1. ordered Mg<sub>0.25</sub>Zn<sub>0.75</sub>S (space group P-43m, #215): LDA enthalpy of mixing ΔH<sub>mix</sub> from the F-43m end members ZnS and MgS 17.76 meV per atom